Formula & Symmetry & System & Functional & Magnetic moment [μ_B/atom] \\
\hline
Fe$_{14}$CoNi & #139 & +2% (001) biaxial strain & rMS-RPBEl & 2.4 \\
Mn$_{2}$PtPdNi$_{2}$ & #123 & - & r²SCAN & 1.7 \\
FePd$_{2}$PtNi$_{4}$ & #47 & same cell size and shape as FeCo$_{2}$PtNi$_{4}$ & r2SCAN+rVV10 & 0.9 \\
ScTiTa2O8 & P2 & - & mBEEF & 0.1 \\